Formula  Symmetry  System  Functional  Remark  Heat of formation [eV per atom]  experiment
Hf1 N4 Si1 Zr2  No. 25  -  DFT (PBEsol)  -  -1.40  -
Nd2O3  P-3m1  -  DFT (PBEsol)  -  -3.41  formation enthalpy -1810 kJ/mol (A-type hexagonal, 298 K)
IrCo2Ni  P3m1  -  r2SCAN meta-GGA  doubtful: it includes the strain energy of another functional's geometry  0.04  -
magnesium zinc oxide MgZnO2  No. 156  P3m1 order with 33% unlike pairs  vdW-DF-C09  doubtful: it includes the strain energy of another functional's geometry  -2.24  -
mercury cadmium selenide HgCdSe2  No. 156  -  DFT (PBE)  -  -0.43  -
As2 Se3 V3  No. 189  -  DFT-LDA  not the ground state; doubtful: it includes the strain energy of another functional's geometry  -0.28  -
ilmenite (TiFeO3)  -  -  DFT (PBE)  doubtful: it includes the strain energy of another functional's geometry  -2.31  formation enthalpy -297.9 kcal/mol (ilmenite, 298 K)
B1 Ga1 P2  No. 115  -  r2SCAN meta-GGA  -  -0.25  -
Cd4 Fe6 O12 Sb1  No. 42  -  PBE+U  -  -1.39  -
As2 Bi1 Mg3 P1  No. 187  -  DFT (PBEsol)  -  -0.15  -
spinel Mg2VO4  -  spins ferromagnetic  DFT (PBEsol)  -  -2.55  -
CsAg2Cl3  Cmcm  -  rev-vdW-DF2  -  -1.10  -
InBAsP  Pmm2  -  DFT (PBE)  doubtful: it includes the strain energy of another functional's geometry  0.14  -
Se1 Sn1 Te1 Zn1  No. 160  -  PET-OMAD-S (machine-learned potential)  -  -0.31  -
calcium tantalum tin oxide Ca2TaSnO6  No. 123  -  DFT (PBEsol)  -  -2.44  -
BiSbS3  C2/m  -  PBE+D3(BJ)  -  -0.39  -